DFT results

At the DFT-PBEsol level, Sn6 cluster adsorbed on monolayer WS2 (lowest-energy structure found, unreacted with the surface) (remark: the same calculation in r2SCAN+rVV10 missed its lab check; the program warned about an electronic state) shows an E_b = (E_slab + n E_atom − E_cluster/slab)/n of 2.95 eV. At the r2SCAN+rVV10 with HSE06 band edges level, substitutional C on the Sb site (C_{Sb}) in GaAlSb2 (P-4m2) (chemically ordered alloy) (remark: this method missed its lab check) shows a most positive stable charge state of 0.00 e and a lowest value of q among the stable charge states of -1 e. At the r2SCAN+rVV10 level, the reaction O-H* + Ti(NMe2)4 → O-Ti(NMe2)3* + HNMe2 (first ligand exchange) on GaAs(110) with Ga-OH and As-H surface groups, one on each top Ga and As atom (1.35 nm² simulation cell) shows a zero-point correction to E_a from the adsorbed state of -0.07 eV, a ΔZPE of the transition state relative to the separated reactants of -0.02 eV, a zero-point vibrational energy (ZPVE) correction to the adsorption energy of the reactant before it reacts of 0.06 eV and a zero-point correction to ΔE_rxn, from the separated reactants to the separated products of 0.05 eV. According to r2SCAN ΔSCF on r2SCAN+rVV10 geometries, a C atom (bonded to O and Co; one of 2 alike) of intact adsorbed CoCp(CO)2 on bare Al(111) surface (adsorption density 0.91 nm⁻²) (remark: its lab check passed, but had no case like this; partly dissociated, with a bond stretched by over 18%) has a C 1s binding energy (referenced to the Fermi level, calibrated to one measured line) of 286.15 eV. At the DFT-r2SCAN level, an O atom (bonded to 2 In and 1 Zn; to 2 In, 1 Ga and 1 Zn without the defect; 2.26 Å from the defect) at an O vacancy (charge +2; the missing O was bonded to 3 In; nearest metals In at 2.3 Å, In at 2.4 Å, In at 2.5 Å, Zn at 3.2 Å and In at 3.4 Å) in amorphous InGaZnO_x (In/Ga/Zn molar ratio 2/1/2) (remark: not checked against measurements; a learned potential made the glass; includes a lasting rearrangement of the glass; without the cell's charged background, about 0.2 eV higher per unit of positive charge; with the core hole its sign may differ) shows an initial-state contribution to the O 1s binding energy shift from the average over O atoms in the defect-free film of 0.09 eV and a defect-induced initial-state shift in the O 1s binding energy of the same atom of 0.32 eV. At the r2SCAN+rVV10 level, the etch step (*N)TiF3 + H2O(g) → *NH + TiF3(OH)(g) (H2O breaking the last Ti-N back bond; once the site has reacted with 2 HF; Ti in place of the reacting Si atom; the site also has a dative bond to *NH; the site also has a dative bond to *NH2) on NH2/NH-terminated β-Si3N4(0001) (6.0 NH2/nm², 6.0 NH/nm²) (lateral cell size: 1.50 nm²) (remark: the reference surface relaxed to a lower form) shows a HOMO level of the slab before the etch step (E_vac = 0) of -4.93 eV and a vacuum-aligned LUMO level of the starting slab of -2.52 eV. According to rev-vdW-DF2, the reaction Al(CH3)* → Al* + CH3* on Al-terminated Ni2Al3(10-11) (remark: this method puts whole depositions too far uphill) has a ΔE of reaction with adsorbates at infinite separation of -0.22 eV. According to HISS, an In vacancy close to the interface between Al2O3 and the In-terminated InP(001) surface (InP side of interface 1 (upper cation-terminated (001) face, against Al2O3), 1.2 Å deep, coordinated by 2 O + 2 P) (remark: one site in one model; one charge is only metastable; the same calculation in HSE06 missed its lab check) has an ε(-1/-2) − E_VBM, InP of 1.78 eV, an ε(-1/-3) − E_VBM, InP of 1.85 eV and an ε(-2/-3) − E_VBM, InP of 1.93 eV.